According to r2SCAN+rVV10 on rev-vdW-DF2 geometries, an ordered monolayer of the alkyne C14H26 (R-C≡CH → RCC* + ½ H2, R = dodecyl) on bare Cu(111) (3.64 molecules per nm², 1 per cell) (remark: not checked against measurements) has a ΔE_rxn per molecule (vs uncoated surface + gas, negative if favourable) of -1.97 eV and a work function of the surface without the monolayer of 4.95 eV.